Relaxed structures from a DFT study of these cases:
- H2 adsorbed on a full inhibitor layer of butyltrihydroxysilane (bound by Si(nBu)(OH)3 → SiC4H11O3* + ½ H2; 5.1 per nm²) on bare Ru(0001)
- the reaction C4H11O3Si* + H2 → Si(nBu)(OH)3 + H* at a full inhibitor layer of butyltrihydroxysilane (bound by Si(nBu)(OH)3 → SiC4H11O3* + ½ H2; 5.1 per nm²) on bare Ru(0001)

They can include metastable forms and reference structures, such as a clean host or a free molecule. Learned potentials proposed many of the starting structures, and made any amorphous part.

A slab (C32H88O24Ru100Si8), relaxed in r2SCAN+rVV10 with the first 50 atoms held:
252
Lattice="13.485 0 0 -6.7425 11.6784 0 0 0 32.5" pbc="T T F"
Ru 0 1.557 6
Ru 2.697 1.557 6
Ru 5.394 1.557 6
Ru 8.091 1.557 6
Ru 10.788 1.557 6
Ru -1.349 3.893 6
Ru 1.348 3.893 6
Ru 4.045 3.893 6
Ru 6.742 3.893 6
Ru 9.439 3.893 6
Ru -2.697 6.229 6
Ru 0 6.229 6
Ru 2.697 6.229 6
Ru 5.394 6.229 6
Ru 8.091 6.229 6
Ru -4.046 8.564 6
Ru -1.349 8.564 6
Ru 1.348 8.564 6
Ru 4.045 8.564 6
Ru 6.742 8.564 6
Ru -5.394 10.9 6
Ru -2.697 10.9 6
Ru 0 10.9 6
Ru 2.697 10.9 6
Ru 5.394 10.9 6
Ru 1.348 0.779 8.126
Ru 4.045 0.779 8.126
Ru 6.742 0.779 8.126
Ru 9.439 0.779 8.126
Ru 12.136 0.779 8.126
Ru 0 3.114 8.126
Ru 2.697 3.114 8.126
Ru 5.394 3.114 8.126
Ru 8.091 3.114 8.126
Ru 10.788 3.114 8.126
Ru -1.349 5.45 8.126
Ru 1.348 5.45 8.126
Ru 4.045 5.45 8.126
Ru 6.742 5.45 8.126
Ru 9.439 5.45 8.126
Ru -2.697 7.786 8.126
Ru 0 7.786 8.126
Ru 2.697 7.786 8.126
Ru 5.394 7.786 8.126
Ru 8.091 7.786 8.126
Ru -4.046 10.121 8.126
Ru -1.349 10.121 8.126
Ru 1.348 10.121 8.126
Ru 4.045 10.121 8.126
Ru 6.742 10.121 8.126
Ru 2.695 1.545 10.247
Ru 10.791 1.558 10.244
Ru 4.035 3.895 10.237
Ru 2.695 6.233 10.25
Ru 5.398 6.228 10.229
Ru 5.399 10.902 10.248
Ru 5.39 1.549 10.255
Ru -0.001 1.557 10.264
Ru 8.087 1.56 10.26
Ru -1.343 3.897 10.265
Ru 1.345 3.88 10.259
Ru 6.745 3.893 10.255
Ru 9.441 3.896 10.262
Ru -2.694 6.222 10.259
Ru 0 6.224 10.266
Ru 8.087 6.231 10.259
Ru -4.046 8.568 10.263
Ru -1.335 8.566 10.267
Ru 1.352 8.561 10.264
Ru 4.048 8.569 10.254
Ru 6.748 8.57 10.255
Ru -5.388 10.909 10.282
Ru -2.69 10.896 10.268
Ru 0.003 10.903 10.261
Ru 2.702 10.898 10.254
Ru 4.028 5.433 12.238
Ru 1.329 0.809 12.342
Ru 4.049 0.779 12.306
Ru 6.735 0.79 12.301
Ru 9.446 0.785 12.285
Ru 12.143 0.778 12.253
Ru -0.012 3.104 12.329
Ru 2.705 3.128 12.253
Ru 5.348 3.127 12.262
Ru 8.097 3.121 12.293
Ru 10.796 3.094 12.29
Ru 1.388 5.414 12.292
Ru 6.703 5.429 12.295
Ru -1.358 5.454 12.307
Ru 9.421 5.465 12.302
Ru -2.681 7.778 12.274
Ru 0.031 7.762 12.314
Ru 2.724 7.773 12.293
Ru 5.395 7.759 12.278
Ru 8.077 7.794 12.291
Ru -4.026 10.121 12.314
Ru -1.314 10.119 12.313
Ru 1.362 10.117 12.284
Ru 4.055 10.14 12.296
Ru 6.738 10.147 12.309
O 4.035 0.84 14.427
O 10.76 3.041 14.416
O 5.136 3.212 14.422
O 6.529 5.218 14.394
O -2.606 7.729 14.418
O 2.909 7.687 14.386
O 8.039 7.901 14.419
O -1.166 10.052 14.403
O 1.391 10.168 14.447
O 4.071 10.257 14.391
O 9.399 0.787 14.515
O 6.662 1.004 14.54
O 1.611 1.162 14.516
O -1.454 5.522 14.457
O 5.37 7.687 14.462
H -4.517 9.089 14.549
O -3.868 9.882 14.545
O 6.561 10.039 14.495
H 2.646 1.027 14.569
H 9.313 3.141 14.588
O 8.281 3.236 14.557
O -0.145 3.304 14.609
H 5.697 4.09 14.564
H 2.571 4.893 14.568
O 9.194 5.635 14.57
H 8.949 6.608 14.629
O 0.239 7.419 14.628
H 4.368 7.803 14.639
H 5.591 10.326 14.602
H 10.111 1.432 14.733
H 7.457 1.547 14.715
H 0.598 3.929 14.744
O 1.694 5.299 14.7
H -0.4 6.636 14.664
H -2.213 6.826 14.651
H 0.408 10.231 14.676
H 12.467 0.964 14.878
Si -2.383 9.25 15.047
Si 5.227 1.689 15.064
Si -1.602 4.017 15.061
Si 7.89 4.761 15.099
Si 1.734 6.943 15.15
Si 6.672 8.477 15.067
Si 2.756 10.879 15.054
O 12.746 0.785 15.789
H -4.736 10.752 15.893
Si 0.886 0.935 15.983
O -5.148 11.274 16.608
C 5.19 1.903 16.912
H 9.848 2.768 16.93
C -1.934 4.109 16.894
H 5.534 4.438 16.867
C 6.908 8.51 16.903
C -2.373 9.177 16.898
C 2.786 10.795 16.899
C 7.668 4.799 16.951
H -2.511 5.032 17.036
C 1.964 7.008 16.988
H -3.874 7.602 17.023
H 7.818 9.108 17.021
H 4.544 2.777 17.066
H 0.785 3.179 17.051
H 5.932 6.1 17.079
H 3.329 9.874 17.13
H 0.74 10.115 17.131
H 6.188 2.231 17.238
H 2.693 6.219 17.221
H -2.932 10.056 17.231
C 1.209 2.204 17.303
H 7.167 7.513 17.267
H 2.46 7.947 17.251
H -1.352 9.33 17.26
H 3.428 11.6 17.277
H 11.35 2.015 17.394
H 2.292 2.349 17.409
H 7.98 3.833 17.366
C 6.228 5.097 17.392
H 8.358 5.53 17.389
H 0.08 6.024 17.426
H 5.568 10.124 17.38
H 3.714 0.433 17.457
C 10.772 2.937 17.499
H -1.009 4.255 17.462
H -2.273 7.108 17.53
H 7.734 0.096 17.627
C -2.984 7.941 17.568
C 1.45 10.778 17.643
C 4.682 0.79 17.822
C 0.711 6.817 17.845
H 0.102 7.727 17.804
H 4.919 8.531 17.757
C 5.834 9.139 17.781
H -1.383 11.611 17.794
H -0.44 1.498 18.522
C 0.632 1.701 18.636
H 3.874 4.65 18.78
H 1.088 0.738 18.884
C 6.019 4.941 18.893
H 8.751 1.786 19.024
C 10.416 3.175 18.961
H 9.815 4.087 19.039
C -3.362 8.237 19.015
H -4.079 9.066 19.02
H 4.354 6.317 19.098
H 2.051 9.291 19.053
C 1.626 10.3 19.081
H 6.265 3.913 19.183
C 6.298 9.303 19.224
H 7.209 9.912 19.221
C 4.516 1.266 19.263
H 3.926 2.19 19.258
C 4.596 5.273 19.317
H 1.598 5.54 19.319
C 1.025 6.472 19.296
H 8.633 6.69 19.267
H 6.725 5.584 19.429
H -0.435 9.711 19.397
H 11.336 3.366 19.527
H -2.476 8.609 19.543
H 10.282 1.104 19.569
C 9.666 2.007 19.583
H 0.335 3.613 19.564
H 6.584 8.323 19.624
H 2.376 10.923 19.576
H 5.496 1.544 19.673
H -0.909 5.593 19.726
H 1.683 7.24 19.719
H 4.971 10.932 19.733
C 0.82 2.66 19.803
H -3.236 6.217 19.794
C -3.944 7.048 19.759
H -3.881 11.642 19.761
H 1.886 2.883 19.924
C 0.343 10.3 19.891
H -0.041 11.315 20.01
C 5.251 9.948 20.118
C 3.839 0.241 20.163
C -0.226 6.334 20.151
H -0.768 7.281 20.209
H 4.343 9.341 20.163
H -2.315 11.004 20.239
H 4.438 5.112 20.386
H 9.385 2.204 20.619
H -4.208 7.306 20.787
H 0.494 9.881 20.889
H -0.813 1.894 21.006
C 0.255 2.105 21.103
H 5.616 10.082 21.138
H 3.69 0.629 21.172
H 0.012 6.022 21.17
H 0.75 1.168 21.371
H 0.386 2.802 21.933

A slab (C28H78O21Ru100Si7), relaxed in r2SCAN+rVV10 with the first 50 atoms held:
234
Lattice="13.485 0 0 -6.7425 11.6784 0 0 0 32.5" pbc="T T F"
Ru 0 1.557 6
Ru 2.697 1.557 6
Ru 5.394 1.557 6
Ru 8.091 1.557 6
Ru 10.788 1.557 6
Ru -1.349 3.893 6
Ru 1.348 3.893 6
Ru 4.045 3.893 6
Ru 6.742 3.893 6
Ru 9.439 3.893 6
Ru -2.697 6.229 6
Ru 0 6.229 6
Ru 2.697 6.229 6
Ru 5.394 6.229 6
Ru 8.091 6.229 6
Ru -4.046 8.564 6
Ru -1.349 8.564 6
Ru 1.348 8.564 6
Ru 4.045 8.564 6
Ru 6.742 8.564 6
Ru -5.394 10.9 6
Ru -2.697 10.9 6
Ru 0 10.9 6
Ru 2.697 10.9 6
Ru 5.394 10.9 6
Ru 1.348 0.779 8.126
Ru 4.045 0.779 8.126
Ru 6.742 0.779 8.126
Ru 9.439 0.779 8.126
Ru 12.136 0.779 8.126
Ru 0 3.114 8.126
Ru 2.697 3.114 8.126
Ru 5.394 3.114 8.126
Ru 8.091 3.114 8.126
Ru 10.788 3.114 8.126
Ru -1.349 5.45 8.126
Ru 1.348 5.45 8.126
Ru 4.045 5.45 8.126
Ru 6.742 5.45 8.126
Ru 9.439 5.45 8.126
Ru -2.697 7.786 8.126
Ru 0 7.786 8.126
Ru 2.697 7.786 8.126
Ru 5.394 7.786 8.126
Ru 8.091 7.786 8.126
Ru -4.046 10.121 8.126
Ru -1.349 10.121 8.126
Ru 1.348 10.121 8.126
Ru 4.045 10.121 8.126
Ru 6.742 10.121 8.126
Ru 2.691 1.55 10.245
Ru 5.392 1.554 10.248
Ru 8.086 1.559 10.246
Ru 10.792 1.56 10.25
Ru 4.041 3.888 10.246
Ru 6.746 3.894 10.249
Ru 2.695 6.23 10.247
Ru 5.395 6.228 10.228
Ru 4.043 8.575 10.25
Ru 0.001 10.903 10.244
Ru 0.005 1.557 10.27
Ru -1.345 3.894 10.267
Ru 1.344 3.877 10.254
Ru 9.443 3.894 10.264
Ru -2.695 6.225 10.264
Ru -0.005 6.224 10.266
Ru 8.087 6.231 10.262
Ru -4.046 8.565 10.265
Ru -1.341 8.568 10.268
Ru 1.348 8.561 10.258
Ru 6.751 8.575 10.257
Ru -5.393 10.909 10.281
Ru -2.693 10.899 10.253
Ru 2.705 10.898 10.254
Ru 5.396 10.901 10.261
Ru 1.359 0.799 12.348
Ru 4.074 0.801 12.272
Ru 6.707 0.805 12.259
Ru 9.429 0.788 12.279
Ru 12.146 0.778 12.263
Ru 0.003 3.1 12.329
Ru 2.747 3.098 12.301
Ru 5.383 3.086 12.3
Ru 8.071 3.098 12.301
Ru 10.798 3.096 12.304
Ru 1.372 5.422 12.283
Ru 4.05 5.415 12.263
Ru 6.703 5.429 12.288
Ru -1.363 5.456 12.307
Ru 9.419 5.464 12.309
Ru -2.685 7.789 12.288
Ru 0.029 7.767 12.314
Ru 2.714 7.772 12.284
Ru 5.386 7.762 12.255
Ru 8.074 7.8 12.306
Ru -4.019 10.13 12.3
Ru 1.347 10.125 12.27
Ru 4.043 10.14 12.315
Ru 6.732 10.147 12.324
Ru -1.323 10.156 12.313
H 3.937 3.911 13.451
O 6.495 5.242 14.314
O 10.799 3.018 14.443
O -1.454 5.538 14.442
O 2.876 7.697 14.382
O 5.302 7.676 14.371
O -1.21 10.171 14.422
O 1.331 10.202 14.405
O 4.01 10.251 14.441
O 9.366 0.798 14.469
O 8.22 3.215 14.499
H 2.549 4.88 14.525
O 9.172 5.607 14.536
O -2.616 7.803 14.473
O 8.013 7.939 14.469
O -3.891 9.956 14.524
O 1.635 0.706 14.632
H 9.21 3.094 14.603
O -0.12 3.301 14.587
O 1.673 5.304 14.638
H 8.948 6.574 14.633
O 0.223 7.433 14.628
H 4.287 7.771 14.573
H -4.573 9.192 14.582
O 6.513 10.029 14.575
H 0.347 10.241 14.645
H -4.582 11.551 14.643
H 10.063 1.449 14.714
H 0.622 3.931 14.714
H -0.422 6.651 14.655
H -2.223 6.912 14.709
H 5.55 10.34 14.664
Si -1.583 4.035 15.05
Si 7.817 4.737 15.028
Si 6.584 8.426 15.044
Si 2.686 10.911 15.048
H 12.396 1.416 15.138
Si 1.712 6.928 15.14
Si -2.408 9.341 15.07
O 12.701 0.859 15.866
Si 0.841 0.855 16.092
H -5.897 10.396 16.643
H 0.321 11.447 16.565
H 1.16 3.216 16.713
C -1.802 4.166 16.894
C 7.715 4.793 16.88
C 6.472 8.258 16.892
C -2.435 9.419 16.92
C 2.424 10.942 16.881
H -2.352 5.106 17.048
H 5.57 5.062 16.984
C 1.94 6.953 16.985
H -3.973 7.879 17.036
O -5.539 11.215 16.997
C 1.479 2.257 17.127
H 2.576 2.262 17.084
H 10.006 2.806 17.072
H 6.298 7.189 17.069
H 4.414 8.89 17.078
H -2.968 10.354 17.142
H 8.036 1.091 17.153
H 6.081 3.403 17.172
H 8.001 5.8 17.206
H 2.635 7.764 17.229
H 2.348 9.902 17.221
C 7.877 0.011 17.261
H 8.475 4.128 17.303
H 2.464 6.028 17.263
H -1.422 9.555 17.311
H -0.829 4.317 17.375
C 6.34 4.433 17.449
H 7.438 8.468 17.369
H 3.286 11.369 17.403
H 0.141 8.01 17.545
H 5.562 10.137 17.488
H 11.525 2.112 17.56
C 10.939 3.034 17.604
H -0.019 6.272 17.605
C -3.139 8.262 17.64
C 5.369 9.063 17.585
H -2.445 7.419 17.743
C 0.673 7.094 17.829
H 5.357 0.354 18.385
H -0.053 1.877 18.629
C 1.012 2.142 18.588
H 0.429 10.304 18.742
C 0.661 11.375 18.677
H 0.617 4.221 18.943
H -4.422 9.449 18.879
C 6.277 4.584 18.964
C -3.667 8.665 19.014
C 6.187 0.518 19.078
H 1.539 1.313 19.07
H 6.42 1.586 19.063
C 10.62 3.38 19.054
H 10.056 4.32 19.083
H 4.159 4.986 19.107
H 4.926 7.654 19.146
C 5.243 8.702 19.062
H 6.573 5.605 19.233
H 8.439 7.005 19.222
H 8.878 2.117 19.253
H 4.573 3.278 19.262
H 2.266 3.743 19.275
C 0.955 7.116 19.327
C 1.226 3.423 19.384
H 7.022 3.925 19.425
H 3.276 9.562 19.395
H 1.481 11.548 19.383
C 4.894 4.29 19.523
H 6.237 8.756 19.522
H -1.926 3.575 19.586
H 1.594 6.264 19.584
H 1.535 8.014 19.568
H -2.857 9.13 19.587
H 10.379 1.339 19.748
C 9.833 2.286 19.758
C -4.251 7.495 19.791
C 4.279 9.599 19.825
H 4.609 10.64 19.79
H -0.889 6.165 19.95
H -0.966 7.926 19.92
H -3.486 6.742 19.998
H 5.84 0.267 20.083
C -0.32 7.077 20.157
H 4.86 4.383 20.61
H 8.808 7.813 20.745
H 9.619 2.54 20.798
C 0.885 3.277 20.86
H 4.203 9.305 20.874
H -0.148 2.945 20.996
H -0.111 7.104 21.227
H 1.532 2.537 21.337
H 1.004 4.221 21.396

A slab (C28H78O21Ru100Si7), relaxed in r2SCAN+rVV10 with the first 50 atoms held:
234
Lattice="13.485 0 0 -6.7425 11.6784 0 0 0 32.5" pbc="T T F"
Ru 0 1.557 6
Ru 2.697 1.557 6
Ru 5.394 1.557 6
Ru 8.091 1.557 6
Ru 10.788 1.557 6
Ru -1.348 3.893 6
Ru 1.348 3.893 6
Ru 4.045 3.893 6
Ru 6.742 3.893 6
Ru 9.44 3.893 6
Ru -2.697 6.228 6
Ru 0 6.228 6
Ru 2.697 6.228 6
Ru 5.394 6.228 6
Ru 8.091 6.228 6
Ru -4.045 8.564 6
Ru -1.348 8.564 6
Ru 1.348 8.564 6
Ru 4.045 8.564 6
Ru 6.742 8.564 6
Ru -5.394 10.9 6
Ru -2.697 10.9 6
Ru 0 10.9 6
Ru 2.697 10.9 6
Ru 5.394 10.9 6
Ru 1.348 0.779 8.126
Ru 4.045 0.779 8.126
Ru 6.742 0.779 8.126
Ru 9.44 0.779 8.126
Ru 12.136 0.779 8.126
Ru 0 3.114 8.126
Ru 2.697 3.114 8.126
Ru 5.394 3.114 8.126
Ru 8.091 3.114 8.126
Ru 10.788 3.114 8.126
Ru -1.348 5.45 8.126
Ru 1.348 5.45 8.126
Ru 4.045 5.45 8.126
Ru 6.742 5.45 8.126
Ru 9.44 5.45 8.126
Ru -2.697 7.786 8.126
Ru 0 7.786 8.126
Ru 2.697 7.786 8.126
Ru 5.394 7.786 8.126
Ru 8.091 7.786 8.126
Ru -4.045 10.121 8.126
Ru -1.348 10.121 8.126
Ru 1.348 10.121 8.126
Ru 4.045 10.121 8.126
Ru 6.742 10.121 8.126
Ru 8.087 1.559 10.246
Ru 10.793 1.559 10.249
Ru 4.038 3.888 10.249
Ru 6.749 3.896 10.242
Ru 5.397 6.226 10.225
Ru 0.001 10.902 10.245
Ru 0.005 1.557 10.27
Ru 2.693 1.553 10.253
Ru 5.392 1.555 10.259
Ru -1.344 3.895 10.268
Ru 1.344 3.879 10.255
Ru 9.442 3.894 10.265
Ru -2.695 6.225 10.264
Ru -0.002 6.221 10.268
Ru 2.696 6.228 10.251
Ru 8.086 6.232 10.262
Ru -4.046 8.566 10.264
Ru -1.34 8.567 10.269
Ru 1.348 8.559 10.259
Ru 4.043 8.575 10.25
Ru 6.752 8.574 10.257
Ru -5.392 10.909 10.281
Ru -2.692 10.896 10.251
Ru 2.705 10.897 10.253
Ru 5.396 10.9 10.26
Ru 4.046 5.423 12.248
Ru 1.35 0.795 12.35
Ru 4.074 0.795 12.29
Ru 6.721 0.795 12.262
Ru 9.43 0.786 12.278
Ru 12.148 0.777 12.262
Ru 0.001 3.099 12.331
Ru 2.738 3.112 12.298
Ru 5.393 3.1 12.298
Ru 8.074 3.096 12.298
Ru 10.798 3.093 12.304
Ru 1.386 5.413 12.292
Ru 6.695 5.425 12.282
Ru -1.363 5.455 12.307
Ru 9.414 5.463 12.307
Ru -2.686 7.786 12.288
Ru 0.03 7.763 12.316
Ru 2.714 7.771 12.285
Ru 5.388 7.761 12.255
Ru 8.075 7.8 12.307
Ru -4.021 10.131 12.3
Ru 1.348 10.123 12.269
Ru 4.043 10.139 12.316
Ru 6.731 10.146 12.323
Ru -1.323 10.153 12.31
H 4.034 2.337 13.418
O 6.45 5.197 14.302
O 10.787 3.018 14.443
O -1.462 5.534 14.444
O 2.879 7.683 14.383
O 5.305 7.67 14.374
O -1.209 10.17 14.42
O 1.332 10.198 14.405
O 4.008 10.247 14.444
O 9.365 0.795 14.466
O 8.208 3.204 14.497
H 2.549 4.865 14.539
O 9.135 5.602 14.534
O -2.617 7.802 14.472
O 8.009 7.938 14.472
O -3.89 9.958 14.524
O 1.612 0.705 14.637
H 9.199 3.094 14.604
O -0.131 3.295 14.592
H 8.913 6.569 14.634
O 0.226 7.421 14.631
H 4.291 7.765 14.575
H -4.572 9.195 14.584
O 6.509 10.03 14.571
H 0.348 10.235 14.644
H -4.589 11.561 14.647
H 10.057 1.451 14.713
H 0.614 3.921 14.723
O 1.677 5.291 14.658
H -0.422 6.641 14.658
H -2.228 6.911 14.71
H 5.544 10.339 14.661
Si 7.783 4.723 15.021
Si 6.582 8.431 15.046
Si 2.685 10.91 15.05
H 12.384 1.389 15.142
Si -1.592 4.032 15.053
Si 1.715 6.921 15.147
Si -2.408 9.341 15.069
O 12.689 0.852 15.884
Si 0.83 0.85 16.103
H 0.319 11.471 16.547
H 1.142 3.213 16.725
H -5.886 10.389 16.658
C -1.816 4.165 16.895
C 7.678 4.791 16.872
C 6.469 8.271 16.895
C -2.433 9.416 16.918
C 2.416 10.948 16.881
H -2.365 5.107 17.047
H 5.537 5.081 16.977
C 1.941 6.96 16.991
H -3.976 7.883 17.036
O -5.537 11.214 17.008
H 8.039 1.105 17.149
C 1.463 2.254 17.139
H 2.56 2.261 17.1
H 9.985 2.813 17.073
H 6.291 7.204 17.081
H 4.411 8.9 17.084
H -2.965 10.35 17.145
H 6.032 3.419 17.181
H 7.976 5.799 17.191
H 2.623 7.784 17.232
H 2.333 9.91 17.226
C 7.871 0.026 17.252
H 8.434 4.123 17.299
H 2.481 6.045 17.273
H -1.418 9.55 17.308
H -0.845 4.314 17.379
C 6.302 4.449 17.447
H 7.436 8.481 17.371
H 3.277 11.374 17.405
H 5.557 10.158 17.462
H 11.501 2.112 17.563
C 10.918 3.037 17.606
H -0.008 6.252 17.611
H 0.129 7.992 17.554
C -3.135 8.256 17.635
C 5.369 9.085 17.582
H -2.444 7.408 17.723
C 0.673 7.082 17.835
H 5.346 0.39 18.338
H -0.073 1.874 18.636
C 0.992 2.137 18.598
H 0.399 10.319 18.722
C 0.638 11.39 18.661
H -4.396 9.438 18.902
C 6.163 0.539 19.049
H 0.603 4.217 18.953
C 6.244 4.617 18.961
C -3.645 8.647 19.018
H 1.517 1.306 19.08
H 6.406 1.605 19.052
C 10.601 3.386 19.055
H 10.033 4.325 19.081
H 4.126 5.017 19.105
C 5.257 8.752 19.066
H 6.542 5.641 19.217
H 8.441 7.007 19.235
H 4.945 7.705 19.174
H 8.862 2.119 19.267
H 4.545 3.312 19.282
H 2.248 3.732 19.293
C 0.957 7.105 19.333
C 1.207 3.416 19.397
H 6.991 3.962 19.426
H 3.289 9.608 19.405
H 1.45 11.557 19.377
C 4.864 4.328 19.528
H 6.255 8.819 19.515
H -1.945 3.587 19.584
H 1.599 6.254 19.588
H 1.537 8.004 19.572
H -2.825 9.102 19.586
H 10.369 1.347 19.755
C 9.82 2.293 19.765
C -4.225 7.472 19.79
C 4.298 9.663 19.819
H 4.623 10.705 19.751
H -0.963 7.912 19.932
H 5.794 0.279 20.044
H -0.882 6.151 19.962
H -3.467 6.703 19.959
C -0.315 7.064 20.166
H 4.834 4.435 20.614
H 9.612 2.548 20.806
H 8.869 7.777 20.762
C 0.858 3.269 20.871
H 4.239 9.399 20.877
H -0.176 2.94 21.001
H -0.102 7.092 21.236
H 1.501 2.527 21.351
H 0.977 4.212 21.408
